Calculations on an O vacancy with added H near the interface of HfO2/SiO2 on Si(001) (model 2) (1.0 Å into the amorphous SiO2 from interface 1, the upper (001) face of Si against SiO2) with HISS (remark: one site in one model; shallow levels aren't counted) yield a stable charge state at the Si VBM of 1 e and a q(EF = EC), Si of 0.00 e.
Calculations on an interstitial Ti atom close to the interface between SiO2 and Si(001) (model no. 2) (1.0 Å into the Si from interface 1, bonded to 3 O + 1 Si at charge +2, bonded to 3 O + 1 Si at charge -1) with HISS (remark: one site in one model; shallow levels aren't counted) yield a stable charge state at the Si VBM of 1 e and a q(EF = EC), Si of -1 e.
With HSE06, we obtain for an O vacancy with added 2 H near the interface of Hf0.5Zr0.5O2/SiO2 on Si(001) (0.1 Å into the amorphous Hf0.5Zr0.5O2 from interface 2, the first interface of SiO2 with Hf0.5Zr0.5O2) (remark: one site in one model; shallow levels aren't counted; includes a wider rearrangement of the stack) a stable charge state at the Si VBM of 2 e and a q(EF = EC), Si of 0.00 e.
Calculations on interstitial hydrogen near the Si3N4/Si(111) heterointerface (1.3 Å into the amorphous Si3N4 from interface 2, bonded to 1 N at charge +1, bonded to 1 N at charge -1) with r2SCAN (remark: one site in one model; shallow levels aren't counted; its rebonding leaves an atom further out short of a bond; the H stays a proton, with its electrons on the stack's own atoms) yield a stable charge state at the Si VBM of 1 e and a q(EF = EC), Si of -1 e.